Task: estimate the r²SCAN result for the lanthanum titanium oxide La2Ti4O11 [C2/c] (temp. 600 K).
Answer: frequency at 50% cumulative lattice thermal conductivity 52 1/cm and frequency at 90% cumulative lattice thermal conductivity 287 1/cm

Q: What does r2SCAN with spin–orbit coupling give for conduction electrons in Al2B2BaO7 [R32]?
A: The S at carrier concentration 1e+18 cm⁻³ and T = 600 K is -505 μV K⁻¹, the S at carrier concentration 1e+19 cm⁻³ and T = 600 K is -309 μV K⁻¹ and the S at carrier concentration 1e+20 cm⁻³ and T = 600 K is -132 μV K⁻¹.

Task: estimate the r2SCAN+rVV10 result for the lanthanum bismuth oxide LaBi5O9 [Cm].
Answer: atomic volume 16.4 Å3/atom

Task: estimate the r²SCAN result for Cu2MgO4 [I41/amd] (at 600 K).
Answer: frequency at 50% cumulative lattice thermal conductivity 99 1/cm and frequency at 90% cumulative lattice thermal conductivity 268 1/cm